interstitial H at the Al₃Sc(111)/N-terminated TiN(111) coincidence interface, one solute atom per 0.87 nm², matched at 1:4 surface cells, rotated by 0°, TiN strained by -3.4% and -3.4%
functional: DFT (r2SCAN)
remark: not checked against measurements; an idealized interface, with no sites tried inside the TiN; the conductor would break within itself first
free surface segregation energy, bulk Al₃Sc interstitial site → TiN fracture surface (negative when surface-bound): -2.26 eV

interstitial H at the coincidence interface of Al3Sc(111) with Si-terminated 3C-SiC(111), one solute atom per 1.16 nm², matched at 4:13 surface cells, rotated by 13.9°, SiC strained by 4.1% and 4.1%
functional: DFT (r2SCAN)
remark: not checked against measurements; an idealized interface, with no sites tried inside the SiC; the conductor would break within itself first; includes a transfer of charge that parted faces wouldn't have
free surface segregation energy, bulk Al₃Sc interstitial site → SiC fracture surface (negative when surface-bound): -2.26 eV

O in an interstitial site at the Al₃Sc(111)–Ti(0001) coincidence boundary, one solute atom per 0.87 nm², matched at 1:4 surface cells, rotated by 0°, Ti strained by -1.6% and -1.6%
functional: DFT (r2SCAN)
remark: not checked against measurements; an idealized interface, with no sites tried inside the Ti; the conductor would break within itself first
free-surface segregation energy from an interstitial site in bulk Al3Sc (negative if bound) (solute on the Ti fracture surface): -2.90 eV

oxygen interstitial at the coincident-site interface joining Al₃Sc(111) to the N-terminated WC-type TaN(0001) face, one solute atom per 0.87 nm², matched at 1:4 surface cells, rotated by 0°, TaN strained by -1.6% and -1.6%
functional: DFT (r2SCAN)
remark: not checked against measurements; an idealized interface, with no sites tried inside the TaN; the fracture surfaces are metastable; the conductor would break within itself first
E_seg^FS, interstitial solute from bulk Al₃Sc to the Al₃Sc fracture surface (negative = bound): -1.68 eV

interstitial H at the metastable form of the coincidence interface of Al3Sc(111) with N-terminated wurtzite AlN(000-1), one solute atom per 1.16 nm², matched at 4:13 surface cells, rotated by 13.9°, AlN strained by 3.2% and 3.2%
functional: DFT (r2SCAN)
remark: not checked against measurements; an idealized interface, with no sites tried inside the AlN; the clean interface may be only metastable; the conductor would break within itself first; the fracture surfaces are metastable
E_seg^FS, interstitial solute from bulk Al₃Sc to the Al₃Sc fracture surface (negative = bound): -1.78 eV

interstitial N at the coincidence interface of Al3Sc(111) with two sheets of graphene, one solute atom per 0.87 nm², matched at 3:16 surface cells, rotated by 30°, graphene strained by 1.8% and 1.8%
functional: r2SCAN+rVV10
remark: not checked against measurements; an idealized interface, with no sites tried inside the graphene
free-surface segregation energy from an interstitial site in bulk Al3Sc (negative if bound) (solute on the graphene fracture surface): 4.95 eV

interstitial F at the coincidence interface of Al3Sc(111) with Ru(0001), one solute atom per 0.87 nm², matched at 3:13 surface cells, rotated by 16.1°, Ru strained by 2.7% and 2.7%
functional: DFT (r2SCAN)
remark: not checked against measurements; an idealized interface, with no sites tried inside the Ru; the conductor would break within itself first
E_seg^FS, interstitial solute from bulk Al₃Sc to the Al₃Sc fracture surface (negative = bound): -2.56 eV